{"compound": "SnKCsTe₂Se", "space_group": "P-1", "method": "r2SCAN+rVV10", "number of 5p electrons per cesium atom in filled states": 6.0, "Cs 5p-band center vs. VBM (occupied states) [eV]": -8.06, "number of 3p electrons per potassium atom in filled states": 6.0, "K 3p-band center vs. VBM (occupied states) [eV]": -13.50, "number of 5s electrons per tin atom in filled states": 1.3, "Sn 5s-band center vs. VBM (occupied states) [eV]": -7.63}